Calculated properties

[strained cells' stresses (r²SCAN)] ordered SnSe0.2S0.8 in Ama2, no. 40, temperature: 600, bands: hse06, carriers: holes, doping: 19: longitudinal modulus, as AMSET was given it = 38 GPa
[r²SCAN] Pa2PbC in P-3m1, no. 164: shear modulus = 36 GPa, Young's modulus = 96 GPa
[HSE06, on the structure from r²SCAN+U, of the electrons alone, at long wavelengths] La2NiTiO6 in P21/m: refractive index = 2.215, birefringence = 0.061
[r²SCAN+rVV10] CsIn3F6 in Fm-3m, no. 225, (331) slab: surface energy = 0.11 J/m²
[phonons alone in PBEsol, with the spins held in order, at 300 K] FeNi8 in I4/mmm: phonon-limited resistivity at 300 K = 1.92 μΩ cm, phonon-limited mean free path of electrons at 300 K = 68.6 nm
[r²SCAN+U] MgInMoF6 in Imma, no. 74: magnetic moment = 0.00 μB per atom
[r²SCAN with the coupling to phonons] TiMo2C2 in P-3m1, no. 164: Sommerfeld coefficient γ in r2SCAN, with any correction for spin-orbit coupling = 6.12 mJ/(mol K²)
[r²SCAN] Ti4SiC3 in R-3m, no. 166: density = 4.60 g/cm³, energy above competing phases = 12 meV/atom, cohesive energy = 6.71 eV/atom, states at Fermi level = 0.20 per eV per atom; vs experimental value: Ti4SiC3 (P63/mmc): density = 4.59 g/cm³ (theoretical density from lattice parameters)
[r²SCAN] BaZn3Ga in I4mm: magnetic moment = 0.00 μB per atom
[r²SCAN] Y4TaN5 in C2/m, no. 12: least plasma energy over polarisations = 4.05 eV, ratio of the second-greatest to the greatest of the three principal plasma energies = 0.95, share of sunlight that a flat surface absorbs = 47 %, transmittance of daylight through a film 200 nm thick = 10 %, plasmonic quality −ε1/ε2 at 555 nm = 0.00, reflectance at 555 nm = 11 %
[r²SCAN] Gd2Fe3Ni7 in C2/m: formation energy = -0.23 eV per atom
[G0W0 from r²SCAN] BiMg2AlTe2 in P3m1, no. 156, start: r²SCAN, carriers: holes: hole mass by G0W0, in the lightest direction = 0.10 mₑ, assured density-of-states mass of the holes by G0W0 = 0.45 mₑ, complexity factor of the holes by G0W0 = 4.8, assured complexity factor of the holes by G0W0 = 4.8
[HSE] (SF3)(BF4) in P23, no. 195: calculated least direct gap = 7.72 eV
[a fit to the RPA's screening (on r²SCAN's bands)] Cu2BeSiSe4 in I-4: inverse range of the screening = 1.26 Å⁻¹
[r²SCAN+rVV10] MgBeTe2 in P-4m2, no. 115: density = 4.34 g/cm³, cohesive energy = 3.35 eV/atom
[Boltzmann equation in PET-MAD, on a structure that the potential relaxed and DFT didn't] Ba3Ga3TaSi2O14 in P321, no. 150, temperature: 300: share of the lattice thermal conductivity that is tunnelling between modes at 300 K by the Boltzmann equation in a learned potential = 14.42 %, share of the heat-carrying phonons' scattering that is by four-phonon collisions at 300 K by the Boltzmann equation in a learned potential = 10.8 %, free path beyond which half of the heat is carried at 300 K by the Boltzmann equation in a learned potential = 37.3 nm, lattice thermal conductivity along a at 300 K by the Boltzmann equation in a learned potential = 2.13 W/(m K), lattice thermal conductivity along b at 300 K by the Boltzmann equation in a learned potential = 2.13 W/(m K), lattice thermal conductivity along c at 300 K by the Boltzmann equation in a learned potential = 3.37 W/(m K)